First-principles data

## Ga2Ba2KF11 [I4/mmm]
DFT-r2SCAN results
average K Bader charge: 0.94 e
average Ba Bader charge: 1.74 e
average Ga Bader charge: 2.18 e
average F Bader charge: -0.80 e

## HfNiP [P63/mmc]
DFT-r2SCAN results
average Hf Bader charge: 1.80 e
average Ni Bader charge: -0.63 e
average P Bader charge: -1.17 e

## Rb3AgCu2Cl8 [C2/m]
r²SCAN+U+rVV10 results
average Rb Bader charge: 0.88 e
average Ag Bader charge: 0.72 e
average Cu Bader charge: 0.90 e
average Cl Bader charge: -0.65 e

## Ti10O13 [C2/m]
r²SCAN+U results
average Ti Bader charge: 1.84 e
average O Bader charge: -1.41 e

## RhTl2K3O6 [C2/m]
DFT-r2SCAN results
average K Bader charge: 0.82 e
average Tl Bader charge: 1.38 e
average Rh Bader charge: 1.41 e
average O Bader charge: -1.11 e

## ScYO3 [P63cm]
DFT-r2SCAN results
average Y Bader charge: 2.24 e
average Sc Bader charge: 2.07 e
average O Bader charge: -1.44 e

## Ho3NSe3 [C2/c]
DFT-r2SCAN results
average Ho Bader charge: 1.92 e
average N Bader charge: -1.82 e
average Se Bader charge: -1.31 e

## Bi2SnK2 [C2/m]
r²SCAN+rVV10 results
average K Bader charge: 0.75 e
average Sn Bader charge: -0.13 e
average Bi Bader charge: -0.68 e